First-principles data

DFT (PBEsol) run on CaCdGa3 [I-4m2] finished: formation energy from the elements = -0.36 eV atom⁻¹
DFT (PBEsol) run on Ir5Ta [Cmmm] finished: V/N = 14.5 Å3/atom